First-principles data

formula & space group & system & method & remark & result \\
\hline
amorphous In-Ga-Zn oxide (In:Ga:Zn = 3:1:2) & - & O atom (neighbours Ga at 1.88 Å (which has 4 O), In at 2.08 Å (5 O), Zn at 2.16 Å (4 O), In at 2.28 Å (6 O); 2.06 Å from the defect) at an O vacancy (charge +2; the missing O was bonded to 1 In, 1 Ga and 1 Zn; nearest metals Zn at 1.8 Å, Ga at 2.0 Å, In at 2.6 Å, In at 3.3 Å and In at 3.4 Å), 1 eV broadening, energy scale calibrated to ZnO's measured peak & r2SCAN with a full core hole & not checked against measurements; a learned potential made the glass; the structure isn't a minimum in HSE06 & peak cross-section of the O K-edge absorption (1st of 3 peaks) 1.08 Mb; peak cross-section of the O K-edge absorption (2nd of 3 peaks) 0.66 Mb; peak cross-section of the O K-edge absorption (3rd of 3 peaks) 0.79 Mb \\
rhombohedral LaAlO3 & R-3c, no. 167 & vanadium substituting for Al, net spin 2 μB at charge 0 and 3 μB at charge -1 & DD-r2SCAN & such values missed their lab check & relaxation energy (charge 0, from the geometry of charge -1) 1.05 eV; Huang Rhys factor (charge 0, from the geometry of charge -1) 20; effective phonon energy (charge 0, along the 0/-1 configuration coordinate) 45 meV; relaxation energy (charge -1, from the geometry of charge 0) 1.02 eV; Huang Rhys factor (charge -1, from the geometry of charge 0) 20; effective phonon energy (charge -1, along the 0/-1 configuration coordinate) 44 meV \\
dissociation of adsorbed Al(iPr-amd)I2 into adsorbed AlI2 and adsorbed iPr-amd on Al-terminated Ni2Al3(10-11) & - & iPr-amd: N,N'-diisopropylacetamidinate & harmonic transition-state theory on optB88-vdW//rev-vdW-DF2 & the same calculation in rev-vdW-DF2 missed its lab check on barriers; the barrier may be far too high, as the path may not begin at the reactant's lowest pose; only an estimate, as no saddle converged & log10 of the forward rate constant in s⁻¹ (200 °C) 3.2; log10 of the forward rate constant in s⁻¹ (300 °C) 5.2; log10 of the forward rate constant in s⁻¹ (400 °C) 6.6; log10 of the backward rate constant in s⁻¹ (300 °C, per site at unit coverages) 0.8; log10 of the reaction probability per collision from the gas (300 °C) 0.0 \\
wurtzite GaN co-doped with Zn (16.7% of cation sites) and Hf (16.7% of cation sites) & - & (0001) film at +2% biaxial strain, one quasi-random Ga32Zn8Hf8N48 cell, lowest unconstrained path found for polarization reversal in 48 formula units & DFT (PBEsol) & not checked against measurements & switching barrier 75.0 meV per formula unit \\
alpha-GaN & - & vacancy–F complex (V_{Ga}–F_{i}), net spin 1 μB at charge -1 and 0 μB at charge -2 & DD-r2SCAN & from an extrapolated curve; such barriers missed their lab check, and real ones can be far lower & classical capture barrier from the configuration-coordinate curves (hole capture at charge -2) 1.42 eV \\
beta-Ga2O3 & C2/m & Be on Ga's site next to Fe on Ga's site, in its lowest form at each charge & hybrid DFT (HSE06) & the supercell may bias an open shell's anisotropy; not checked against measurements & lowest principal value of the elastic dipole (positive if it expands the crystal) (charge +1, Fermi level at the valence band top) -14.5 eV; middle principal value of the elastic dipole (positive if it expands the crystal) (charge +1, Fermi level at the valence band top) -11.5 eV; highest principal value of the elastic dipole (positive if it expands the crystal) (charge +1, Fermi level at the valence band top) -1.7 eV \\
4H-SiC(0001) with one Si–H bond at every outermost Si atom & - & band of the rock of CH3 bonded to N (mixed with the antisymmetric deformation of CH3 bonded to N; the highest in wavenumber of 3 such; 3 modes per cell) at the reacting site after the step Si-H* + Hf(NMe2)4 → Si-Hf(NMe2)3* + HNMe2, 1.0 nm² cell & r2SCAN+rVV10 & not checked against measurements; the product may have lower forms & infrared intensity (per cell, field normal to the surface) 5.7 km/mol \\
AlH(CH3)2(ads) → AlH(CH3)(ads) + CH3(ads) on CoAl(110) (Al/Co termination, Al precoverage 14.3 nm⁻²) & - & 0.91 nm² cell & rev-vdW-DF2 & this method missed its lab check on clean surfaces' barriers; it may split as it lands & activation barrier from the adsorbed reactant 0.12 eV \\
single Pt_N substitution 4.3 Å below the (100) surface of TiN & - & - & BEEF-vdW on rescaled rev-vdW-DF2 geometries & the same calculation in rev-vdW-DF2 missed its lab check on pure metals & substitution energy (Pt taken from solid Pt, N returned to gaseous NH3 minus 3/2 H2) 6.09 eV \\
reaction of TaBr3I2 with HI to form TaBr2I3 and HBr in the gas phase & - & - & transition-state theory with Eckart tunneling on ωB97M-V//ωB97X-D3(BJ) & this method missed its lab check on rates & log10 of the rate constant in cm³ molecule⁻¹ s⁻¹ (100 °C, high-pressure limit) -18.6; log10 of the rate constant in cm³ molecule⁻¹ s⁻¹ (200 °C, high-pressure limit) -17.6; log10 of the rate constant in cm³ molecule⁻¹ s⁻¹ (300 °C, high-pressure limit) -16.9; log10 of the rate constant in cm³ molecule⁻¹ s⁻¹ (400 °C, high-pressure limit) -16.4 \\
excess Ga atom in non-crystalline La2Si2O7 & - & Fermi level at mid-gap & DD-PBE0 on r2SCAN geometries & not checked against measurements; a learned potential made the glass & most stable charge state 3 e \\
monoclinic HfO2 & - & S–Ta complex (S_{O}–Ta_{Hf}), charge 0, spin 1/2, on the O site with 3 Hf at a mean 2.08 Å, about C1 symmetry, nucleus: Hf with 7 O at 2.04 to 2.23 Å, 3.49 Å from the atom with the most spin & r2SCAN on HSE06 geometries & - & net spin on the atom (in its Voronoi cell) 0.007 electrons \\
Be-Ti codoped zincblende AlN with 16.7% and 16.7% of the cations replaced, respectively & - & stress-free, one quasi-random Al32Be8Ti8N48 cell & r2SCAN+rVV10 & - & effective coordination number of Al 4.0; mean bond length of Al 1.887 Å; effective coordination number of Ti 4.0; mean bond length of Ti 1.910 Å; effective coordination number of Be 3.8; mean bond length of Be 1.814 Å \\
NH3* → NH2* + H* on Ir(111) with 2.5 Me-amd per nm² & - & 1.61 nm² cell, Me-amd: N,N'-dimethylacetamidinate & r2SCAN+rVV10//rev-vdW-DF2 & the same calculation in rev-vdW-DF2 missed its lab check on clean surfaces' barriers & activation barrier from the adsorbed reactant 1.14 eV; reverse activation barrier from the separately adsorbed products 1.03 eV \\
RhAl & Pm-3m & Cu migration by the vacancy mechanism, on Al's site, paired with a vacancy of Al & PBEsol on r2SCAN geometries & not checked against measurements; activation energies built on it missed their lab check & migration barrier (in all three dimensions) 2.39 eV; top of the highest hop in which the guest moves (above the lowest guest-vacancy pair) 2.39 eV \\
non-crystalline In–Ga–Zn oxide with [In]:[Ga]:[Zn] = 1:3:6 & - & O atom (bonded to 1 In, 1 Ga and 1 Zn at 1.85 to 2.11 Å), defect-free, quenched sample 8 & HSE06 on r2SCAN geometries & such values missed their lab check; a learned potential made the glass & quadrupole coupling C_Q of ¹⁷O 3.38 MHz \\
wurtzite AlN & P63mc & interstitial Co, charge -1, no free-carrier scattering, 1e20 defects/cm³, averaged over directions & r2SCAN + T-matrix and Boltzmann transport & this method missed its lab check on dopants that give free carriers; the defect's scattering is probably a little low & lattice thermal conductivity at 300 K (free paths limited by boundaries to 20 nm) 26.0 W/(m K); lattice thermal conductivity at 300 K (free paths limited by boundaries to 100 nm) 50.0 W/(m K); lattice thermal conductivity at 300 K (free paths limited by boundaries to 1000 nm) 81.2 W/(m K) \\
indium phosphide (InP) & F-43m, no. 216 & interstitial nickel at the 30° Shockley partial with an phosphorus core, Burgers vector 1/6⟨112⟩, line along ⟨110⟩, glide plane (111), core structure: glide set, with its core atoms paired along the line, one defect per 16.7 Å of line & DFT (r2SCAN) & not checked against measurements & transition level above the bulk valence band (+1/0, in the bulk) 0.49 eV \\
ZrO2(-111) (monoclinic, hydroxylated, bridging OH at 4.5 nm⁻²) & - & intact adsorbed Ta(NMe2)5, coverage 0.75 per nm² & r2SCAN on r2SCAN+rVV10 geometries & at best metastable, as a reacted form is lower; a bond of the surface opens & shift of the vacuum level by the adsorbate (relative to the adsorbate-free surface) 0.20 eV \\
tantalum nitride (TaN) & Fm-3m, no. 225 & freestanding nanowire (growth direction [100], diameter 0.43 nm), 6 atoms per repeat, as Ta3N3, 300 K, current along the wire & PBEsol + non-self-consistent spin-orbit coupling on rescaled r2SCAN geometries & not checked against measurements & ballistic conductance (Fermi level shifted by -0.2 eV) 2.96 G₀; ballistic conductance (Fermi level shifted by -0.1 eV) 2.98 G₀; ballistic conductance (Fermi level shifted by +0.1 eV) 2.02 G₀; ballistic conductance (Fermi level shifted by +0.2 eV) 2.00 G₀ \\
CaAu2 & Imma & (101) top surface, current along [11-1], single crystal with fully diffuse surfaces & r2SCAN + a Boltzmann size-effect model & not checked against measurements; its bulk resistivity comes from a calculation that missed its lab check & thin-film resistivity at 295 K (5 nm thick) 28.7 μΩ cm; thin-film resistivity at 295 K (10 nm thick) 21.6 μΩ cm; thin-film resistivity at 295 K (20 nm thick) 17.6 μΩ cm \\
wurtzite Zn0.67Mg0.33O with Si on 2.08% of the cation sites and compensating vacancies on 2.08% of the cation sites & - & stress-free, one quasi-random Zn30Mg16SiO48 cell, uniform polarization reversal through the layered hexagonal structure & HSE06 on r2SCAN+rVV10 geometries & - & calculated band gap (at the transition state) 2.97 eV \\
the reaction Rh(CH2CHCH2)(CO)2* → Rh(CH2CCH2)(CO)2* + H* on Si-terminated MnP-type RhSi(011) (axes b < a < c) precovered with 12.6 H per nm² & - & 1.58 nm² cell & RPBE//rev-vdW-DF2 & the layer rearranges into a higher form than its reference, and a lower one may exist; the barrier may be too low, as DFT didn't follow the whole path; the reactant is unbound in this method, so this means little & activation barrier from the adsorbed reactant 1.86 eV \\
amorphous gallium zinc oxide with an atomic Ga:Zn ratio of 5:1 & - & Zn atom (bonded to 4 O at 1.88 to 2.19 Å), defect-free, quenched sample 8 & DFT (r2SCAN) & such values missed their lab check; a learned potential made the glass & quadrupole coupling C_Q of ⁶⁷Zn 31.8 MHz; field-gradient asymmetry η 0.69 \\